DFT results

We ran r2SCAN on HSE06 geometries on interstitial Ag in monoclinic HfO2 (P21/c) (charge 0, spin 1/2, about C1 symmetry, nucleus: O with 3 Hf at 2.03 to 2.15 Å, 2.56 Å from the atom with the most spin) (remark: this charge is never the stable one) and found that its spin density integrated over the atom's Voronoi cell is 0.055 electrons.
When W_Si in 3C-SiC (F-43m) (3C polytype, charge +1, spin 1/2, about D2d symmetry, nucleus: W with 4 C at 1.99 Å, part of the defect and with the most spin) is calculated with r2SCAN on HSE06 geometries, the spin density integrated over the atom's Voronoi cell is 0.689 electrons.